DFT results

Crystal & Symmetry & Case & Functional & Remark & Result \\
\hline
amorphous 3:1:1 indium-gallium-zinc oxide & - & O atom (bonded to 2 In, 1 Ga and 1 Zn at 1.90 to 2.28 Å), defect-free, quenched sample 6 & HSE06 on r2SCAN geometries & such values missed their lab check; a learned potential made the glass; the sign means little, as η is near 1 & ¹⁷O quadrupole coupling constant (C_Q) 2.06 MHz \\
hydroxylated wz-ZnO(0001) (5.6 μ-OH nm⁻²) & - & C atom (bonded to O and 2 C, and to O of the surface) of intact adsorbed hexafluoroacetylacetone (enol), coverage 0.92 per nm² & HSE06 ΔSCF on r2SCAN+rVV10 geometries & not checked against measurements; the slab has an unscreened polarization field; a bond of the surface opens & C 1s binding energy shift relative to C bonded to O and 2 C in gas-phase Hhfac (heavy-atom neighbors at 1.31, 1.36 and 1.52 Å) -2.82 eV \\
zinc-blende aluminum arsenide & - & Al vacancy, net spin 2 μB at charge -1 and 1 μB at charge -2 & r²SCAN & the spin is unsure; such barriers missed their lab check, and real ones can be far lower & ΔE$_{b}$ for e⁻ capture (Marcus), initial charge state -1 0.76 eV \\
(V_O + 2H) defect near the interface of Si$_{4}$O$_{5}$N$_{2}$ with the Si(001) substrate & - & 0.6 Å into the amorphous Si4O5N2 from interface 1 & HSE & one site in one model; not checked against measurements & binding energy of 2 H relative to free atoms (positive = bound), in charge state +2 before and after 4.74 eV; binding energy of 2 H relative to free atoms (positive = bound), in charge state +1 before and after 4.91 eV; binding energy of 2 H relative to free atoms (positive = bound), in charge state 0 before and after 6.30 eV; binding energy w.r.t. 2 gas-phase H atoms (positive when bound), Fermi level at the valence band edge of Si 6.30 eV; binding energy of 2 H atoms with respect to free atoms, positive for bound, Fermi level at the middle of the Si band gap 6.30 eV; binding energy relative to 2 free H atoms (positive if bound), Fermi level at the CBM of Si 6.30 eV \\
aqueous-phase reaction of HF, with H$_{3}$O⁺, on Ge(OH)$_{3}$-F that breaks its Ge-F bond & - & 3 further explicit waters, etchant at 1 mol/L, its parts already together, associative path & PBE0-D3(BJ)/SMD//B3LYP-D4 & this method missed its lab check & overall free-energy barrier ΔG‡ (25 °C, largest climb from the reactants or any earlier minimum, even an off-pathway one) 36.2 kJ mol⁻¹; base-10 logarithm of the per-bond Eyring rate in s⁻¹ at 25 °C and a pre-associated etchant concentration of 1 mol L⁻¹ 6.4 \\
indium zinc oxide (amorphous, 2 In per 1 Zn) & - & O atom (of a hydroxyl; neighbours Zn at 2.03 Å (which has 5 O), Zn at 2.05 Å (4 O), Zn at 2.18 Å (6 O); H at 0.971 Å; 0.97 Å from the defect) at interstitial H (charge -1; as a hydroxyl; nearest metals Zn at 2.4 Å, Zn at 2.5 Å, Zn at 2.5 Å, Zn at 2.6 Å and In at 3.0 Å) & LAK on r2SCAN geometries & such values missed their lab check; a learned potential made the glass; it may ionize in a larger cell; metals trap two of the electrons, and in HSE06 such forms are almost never as stable as charge +1 & ¹⁷O quadrupole coupling constant (C_Q) -6.12 MHz; asymmetry parameter of the nuclear quadrupole interaction 0.45 \\
gallium zinc oxide (amorphous, 5 Ga per 1 Zn) & - & O atom (neighbours Ga at 1.86 Å (which has 4 O), Ga at 1.99 Å (3 O), Ga at 2.15 Å (5 O), Ga at 2.20 Å (5 O); 3.99 Å from the defect) at an O vacancy holding one H (charge 0; as H on metal; the missing O was bonded to 2 Ga and 1 Zn; nearest metals Ga at 1.6 Å, Zn at 2.1 Å, Ga at 2.8 Å, Ga at 3.1 Å and Ga at 3.2 Å) & LAK on r2SCAN geometries & a learned potential made the glass; this form is never the stable one in HSE06 & atomic s spin population ρ$_{s}$ in the PAW sphere 0.009 electrons; p-projected spin density integrated over the atomic PAW sphere 0.051 electrons \\
Re_2 on Si(111):CH$_{3}$, one CH$_{3}$ per outermost Si atom & - & unreacted with the surface & r2SCAN+rVV10 & this method missed its lab check; rests on an intact structure that is metastable against reacting with the surface & energy of the non-flat (heaped or upright) geometry referenced to the flat-lying geometry 0.08 eV \\
Zn$_{2}$SnO$_{4}$ (P$_{4122}$):Si_Zn 6.25%, 1.5×10²¹ cm⁻³ & - & periodic array of neutral dopants, site beside 4 O, at the undoped r2SCAN lattice, site symmetry 2, no spin-orbit coupling & LAK on r2SCAN geometries & not checked against measurements; another form is close in energy, and other methods may prefer it & number of conduction-band electrons per donor 2 \\
wurtzite AlN & P63mc & Sr on Al's site, charge +1, spin 1, about Cs symmetry, nucleus: Al with 4 N at 1.87 to 1.90 Å, 4.51 Å from the atom with the most spin, mean of 2 alike & r2SCAN on HSE06 geometries & the isotropic part lacks core polarization & ²⁷Al isotropic hyperfine coupling constant 1.55 MHz; ²⁷Al dipolar hyperfine coupling b (A$_{∥}$ = a$_{iso}$ + 2b) 0.87 MHz \\
zinc-blende gallium(III) arsenide & F$\bar{4}$3m & interstitial Ta, net spin 3 μB at charge +2 and 2 μB at charge +1 & r²SCAN & this method missed its lab check & (2+/+) CTL above the VBM 0.65 eV; (2+/+) CTL below the CBM 0.31 eV \\
bare Pnma-NiSi(010) (shortest cell edge along b) & - & C atom (bonded to 3 C and N; C-C 1.52 to 1.53 Å, C-N 1.53 Å) of intact adsorbed SiH2(NHtBu)2, coverage 0.44 per nm² & RPBE ΔSCF on r2SCAN+rVV10 geometries & its lab check passed, but had no case like this; the thin slab distorts; the surface is metastable, as it has a lower form & E$_{B}$(C 1s) (E$_{F}$ = 0, calibrated to one experimental line) 286.63 eV \\
Ge(100)-p(2×2) (clean, buckled dimers) & - & surface Ge atom (bonded to H and 3 Ge; 0.7 Å below the adsorbate-free surface's top heavy atom) beside intact adsorbed SiH3(NiPr2), coverage 0.78 per nm² & r2SCAN on r2SCAN+rVV10 geometries & - & ground-state Bader charge of Ge 0.12 e; Ge Bader charge (core-hole state, incl. hole charge) -0.12 e \\
interstitial N atom in the vicinity of the a-HfO$_{2}$/a-In$_{3}$GaZn$_{2}$O$_{8}$ interface & - & 0.6 Å into the amorphous In3GaZn2O8 from interface 2, bonded to 2 O at charge +3, bonded to 2 Hf + 1 In + 1 O at charge -1 & HSE & one site in one model; the glass itself may hold the carrier; includes a wider rearrangement of the stack; not converged with the cell's size; this method missed its lab check & trap energy E$_{T}$ − E$_{V}$ for the +3/+2 transition, with respect to the a-In$_{3}$GaZn$_{2}$O$_{8}$ valence band 1.42 eV; conduction band minimum of amorphous In$_{3}$GaZn$_{2}$O$_{8}$ minus the (+3/+2) charge transition level 0.84 eV; trap energy E$_{T}$ − E$_{V}$ for the +3/+2 transition, with respect to the a-HfO$_{2}$ valence band 1.41 eV; conduction band minimum of amorphous HfO$_{2}$ minus the (+3/+2) charge transition level 4.15 eV; trap energy E$_{T}$ − E$_{V}$ for the +2/+1 transition, with respect to the a-In$_{3}$GaZn$_{2}$O$_{8}$ valence band 1.94 eV; conduction band minimum of amorphous In$_{3}$GaZn$_{2}$O$_{8}$ minus the (+2/+1) charge transition level 0.33 eV \\
amorphous La2Si2O7 & - & reaction Si-O + H2 → Si-H + H-O of one molecule with one Si-O bond, at one 1.59 Å bond picked for a low transition state, with the attacked Si bonded to 4 O, and the leaving O to 1 Si and 2 La at angles of 94° and 114° to the bond & r2SCAN on r2SCAN+rVV10 geometries & the same calculation in r2SCAN+rVV10 missed its lab check on reaction energies; a learned potential made the glass; other bonds change too; the search is unsure in glasses with a metal; the attacked bond doesn't fully break & product-state energy with the free molecule plus empty glass as the zero of energy (negative = more stable) 1.03 eV \\
molybdenum monocarbide & P$\bar{6}$m2 & vacancy-assisted Sn migration, on Mo's site, paired with a vacancy of Mo & RPBE on r2SCAN geometries & the same calculation in r2SCAN missed its lab check & Q at fixed vacancy concentration 2.56 eV \\
stibnite antimony sulfide & - & Y atom occupying a Sb lattice site, on the 4c site with 5 S neighbours at a mean 2.70 Å & r2SCAN+rVV10 & - & Q$_{Bader}$(Y), q = +2 2.02 e; Q$_{Bader}$(Y), q = 0 2.03 e; Q$_{Bader}$(Y), q = -2 2.00 e \\
N vacancy near the pseudomorphic Al$_{0.5}$Ga$_{0.5}$N/GaN(0001) interface & - & 6.2 Å into the GaN from interface 2, the N face, (000-1), of GaN against Al0.5Ga0.5N, at a site bonded to 4 Ga & HSE & one site in one model; this method missed its lab check & isotropic part of the 69Ga hyperfine tensor at the atom with the largest spin, charge state 0 766.1 MHz \\
aqueous-phase deprotonation reaction [La(C$_{2}$HO$_{4}$)(H$_{2}$O)$_{7}$]²⁺ → [La(C$_{2}$O$_{4}$)(H$_{2}$O)$_{7}$]⁺ + H⁺ & - & ligand, in any protonation state: oxalate & LC-ωPBE-D3(BJ)/SMD//B3LYP-D4 with no outer waters and a literature proton hydration energy & the same calculation in ωB97M-V/SMD missed its lab check; the method's mean absolute error on like measurements is 4.1 log units & −log₁₀ K$_{a}$ (T = 25 °C) 1.3 \\
dissociation of adsorbed Ni(CH$_{2}$CHCH$_{2}$)$_{2}$ into adsorbed Ni(CH$_{2}$CHCH$_{2}$) and CH$_{2}$CHCH$_{2}$ on the Al/Ni-terminated NiAl(110) surface bearing 2.1 CH$_{3}$CH(CH$_{2}$)CH$_{3}$ per nm² & - & 0.94 nm² cell & RPBE//rev-vdW-DF2 & the top lies below the separated reactants or products & transition-state energy referenced to the vapor-phase reactant 1.40 eV; transition-state destabilization relative to the clean surface, both energies referenced to the gas (positive = less stable) 0.92 eV \\
SiH3SiHSiH3 adsorbed on Si-terminated IrSi(011) (axes b < a < c) precovered with 2.5 CH2CHCH2 per nm² & - & 1.57 nm² cell & optB88-vdW//rev-vdW-DF2 & the same calculation in rev-vdW-DF2 missed its lab check on clean surfaces; the layer rearranges into a higher form than its reference, and a lower one may exist; an adsorbate has partly split; an adsorbed state may be short-lived & ΔE$_{ads}$ relative to the clean surface (positive = weaker adsorption) 0.91 eV \\
zirconium diboride & P6/mmm & Fe atom occupying a Zr lattice site, rich limits set by the pure elements or spontaneous vacancies, ignoring other compounds & r²SCAN & not checked against measurements; may not be converged with the cell's size & defect formation energy of dissolved Fe, Zr-rich chemical potentials, bulk Fe reference 3.98 eV; defect formation energy of dissolved Fe, B-rich chemical potentials, bulk Fe reference 0.78 eV \\
amorphous 2:1:2 indium-gallium-zinc oxide & - & O atom (bonded to 2 In and 1 Zn; 2.67 Å from the defect) at an O vacancy holding two H (charge 0; as two H on metals; the missing O was bonded to 3 In and 1 Zn; nearest metals In at 2.0 Å, Zn at 2.1 Å, In at 2.2 Å, In at 2.3 Å and Zn at 3.6 Å) & r²SCAN & not checked against measurements; a learned potential made the glass; with the core hole its sign may differ & initial-state ΔBE(O 1s) vs. the O mean in the defect-free film -0.19 eV; change in the atom's initial-state O 1s binding energy on introducing the defect -0.03 eV \\
diffusion of the pair of substitutional Mg and a vacancy on Si sites along the (131) twin boundary in C54 TiSi2 & - & with a the shortest axis and c the longest & r²SCAN & not checked against measurements & migration energy along [10$\bar{1}$] 1.66 eV; migration energy barrier for the in-plane direction perpendicular to [10$\bar{1}$] 2.48 eV; lowest-direction migration energy relative to bulk 0.56 eV; migration barrier in the easiest direction minus the bulk's, plus the segregation energy -1.22 eV \\